Compound, System, Theory, Remark, Result
α-cristobalite SiO2(101) with 4.9 NH2 per nm², "band of the antisymmetric Si-C stretch of CH3 bonded to Si (mixed with the rock of CH3 bonded to Si; motion of the slab's own bonds; the lower in wavenumber of 2 such; one mode per cell) at the reacting site after the step N-H* + SiMe3(NMe2) → N-SiMe3* + HNMe2, 1.6 nm² cell", GGA-PBEsol, one of several forms of this termination; the product may have lower forms, ⟨d⟩ of the stretching bonds 1.875 Å
"O-covered diamond(100) at 4.0 O atoms/nm², starting from the clean (2×1) symmetric-dimer surface", "reaction H2O(g) → O(surface) + H2(g), 1.01 nm² surface cell", rev-vdW-DF2//r2SCAN+rVV10, "r2SCAN+rVV10 missed its lab check on metals; a rebuilt layer, which a real surface needn't reach; its electronic state is in doubt; r2SCAN+rVV10's magnetism here may be an artefact", average reaction energy from zero to this coverage -0.43 eV